Si dangling bond (backed by two C and one N) with an added O near the nitrided SiO2/4H-SiC(11-20) interface, interface 2, 0.7 Å inside the 4H-SiC by r2SCAN meta-GGA (remark: one site in one model; shallow levels aren't counted; a lower structure may be missing) => stable charge state q at EF = EV (4H-SiC) 0.00 e, stable defect charge in the n-type limit (EF = E_CBM) of 4H-SiC -1 e
N-doped ZnTe (F-43m, 2.8×10²⁰ cm⁻³, 1.56% of Te sites substituted), neutral dopants in a periodic supercell, lattice constants fixed at the undoped r2SCAN+rVV10 values, without SOC by TASK on r2SCAN geometries (remark: the same calculation in HSE06 missed its lab check) => m*h,opt 0.527 m₀, unscreened plasma frequency 0.853 eV
aqueous cleavage of the Sn-O bond of Sn(OH)3-OIn(OH)2(H2O) (a cluster model of an oxide of In, Ga, Zn or Sn, such as IGZO or ITO) by HF with H3O⁺, reactants plus 3 explicit H2O, preformed etchant complex conc. 1 M, incoming group attaches to the metal first by ωB97M-V/C-PCM//B3LYP-D4 (remark: this method missed its lab check; the change with temperature is unreliable; the metal has fewer neighbors than in many solids, so may react far more easily than its film; the metal may hold too few waters; ωB97M-V's barriers on metals are below measured ones; forms with a further bridge, which can be much lower, were left out) => common logarithm of the transition-state theory (TST) rate per bond per second with 1 molar pre-associated etchant at 80 °C 5.1
(010)-oriented 180° domain boundary in polar orthorhombic HfO2, space group Pca2_1, in-register polar layers with reversed tetragonal pattern (locally Pbca), a strained -1.5%, b strained 0% by DFT (PBEsol) (remark: not checked against measurements) => cross-wall polarization change (O staying in its cation tetrahedron) 113.1 μC/cm2
TiSi2O6 in non-crystalline form, one NO molecule by r2SCAN on r2SCAN+rVV10 geometries (remark: not checked against measurements; a learned potential made the glass; the search can miss sites where the gas takes an electron or reacts; in some cells counted from a lower form of the glass, or the top is approximate, as no saddle converged) => diffusion energy barrier ΔE_diff (top of the easiest pathway through the glass, with the lowest-energy site as zero), median value for 5 cells 1.11 eV
initially bare tetragonal SrTiO3(001), SrO-ended, after replacing 0.8 O per nm² by 2 Cl each, reaction O(surface) + 2 HCl(g) → 2 Cl(surface) + H2O(g), 1.21 nm² cell by RPBE//r2SCAN+rVV10 (remark: not checked against measurements) => ΔEr averaged over coverage from 0 to this value -3.34 eV
amorphous In-Ga-Zn oxide (In:Ga:Zn = 3:1:2), O atom (neighbours Zn at 2.05 Å (which has 4 O), In at 2.08 Å (5 O), In at 2.13 Å (5 O), Zn at 2.21 Å (4 O); 2.48 Å from the defect) at an O vacancy (charge +2; the missing O was bonded to 2 In and 1 Zn; nearest metals Zn at 2.2 Å, In at 2.3 Å, In at 2.4 Å, Zn at 2.7 Å and In at 3.0 Å), 1 eV broadening, energy scale calibrated to ZnO's measured peak by r2SCAN with a full core hole (remark: such values missed their lab check; a learned potential made the glass; includes a lasting rearrangement of the glass) => oxygen K-edge XAS onset (0.25 Mb cross-section threshold) 531.47 eV, O K-edge XAS centroid (528–548 eV) 538.25 eV, O K-edge XANES peak energy (peak 1 of 3) 533.9 eV, position of the 2nd of 3 oxygen K-edge absorption peaks 536.7 eV, position of the 3rd of 3 oxygen K-edge X-ray absorption peaks 540.1 eV
tetragonal germanium(IV) oxide, Cu on the Ge site, charge -2, spin 1/2, about C2h symmetry, nucleus: Ge with 6 O at 1.79 to 1.93 Å, 3.44 Å from the atom with the most spin, mean of 4 alike by PBEsol on HSE06 geometries (remark: the isotropic part lacks core polarization) => isotropic hyperfine coupling A_iso of the ⁷³Ge nucleus 15.5 MHz, b(⁷³Ge) (hyperfine tensor with A∥ = a + 2b) -0.10 MHz